Calculated properties

| formula | system | theory | remark | result |
|---|---|---|---|---|
| bilayer of GaSe-type In2SSe (S-In-In-Se from the bottom) in AbbA CbbC stacking | site order: bottom to top, uppercase = anion | r2SCAN+rVV10 | not checked against measurements | calculated E_gap 1.6 eV |
| layered h-AlN (constrained flat) doped with 2.08 cat.% Hf and with C on 2.08% of the anion sites | 0 GPa, Al47HfCN47 quasirandom supercell, single configuration | HSE06 on r2SCAN+rVV10 geometries | this method missed its lab check | calculated E_gap (counting any defect levels) 4.6 eV |
| layered h-Al0.75Sc0.25N (constrained flat) doped with 2.08 cat.% Hf and with C on 2.08% of the anion sites | 0 GPa, Al35Sc12HfCN47 quasirandom supercell, single configuration | DFT (PBEsol) | the same calculation in HSE06 missed its lab check | calculated E_gap (counting any defect levels) 1.6 eV |
| rutile TiO2 supercell (16 formula units) with 1 In and 1 Sb substituting for Ti atoms | space group Cm, lowest-energy configuration sampled, fully relaxed at zero pressure | DFT (PBEsol) | not checked against measurements; the rutile cell can't hold a distortion that may lower it | calculated E_gap 1.9 eV |